Computed values

formula  symmetry  theory  result
C10H10Cl4I2N2O2U  C2/m, monoclinic  r2SCAN shifted to the HSE06 gap + SOC  refractive index in the long-wavelength limit 1.79; electronic contribution to the dielectric constant 3.21; refractive index at a wavelength of 589 nm 1.84; static electronic birefringence 0.347; Δn at 589 nm 0.381; Abbe number Vd 22
AmAl3SrO7  Cmm2, orthorhombic  r2SCAN shifted to the HSE06 gap  refractive index at 589 nm for light polarized along a 1.73; index of refraction along b at a wavelength of 589 nm 1.70; real part of the refractive index for E ∥ c at 589 nm 1.71
NbTa2In2S6  R32, rhombohedral  r²SCAN  color coordinate L* 64; a* coordinate in CIELAB color space 7; color parameter b* -10; CIELAB chroma 12
Fe3NbP6O24  R3, rhombohedral  HSE  max abs(m) in Fe atomic spheres 4.10 Bohr magnetons; max abs(m) in O atomic spheres 0.29 Bohr magnetons
C11H10ClN3O  P-1  HSE  calculated minimum direct energy gap 4.38 eV; calculated band gap with SOC 4.37 eV
Ga4InIr3Ca2  P-4m2, tetragonal  r²SCAN  reflectivity at 450 nm 54 %; reflectivity at 550 nm 58 %; reflectivity at 633 nm 62 %; reflectivity at 650 nm 64 %
Bi4Pd8Se  Pmm2, orthorhombic  r²SCAN  ⟨q_Bader⟩(Pd) -0.23 e; ⟨q_Bader⟩(Bi) 0.53 e; ⟨q_Bader⟩(Se) -0.33 e
Mg8Zr  I4/mmm  r²SCAN  Fermi-level DOS projected onto Zr 4d orbitals (per eV per Zr atom) 2.31